Simulation summary

[DFT-LDA] TiMoC2 (space group R3m), Si substituting for C (site 2 of 2), 12.5% Si: density of states within about 0.4 eV of the Fermi level = 0.185 states/eV per atom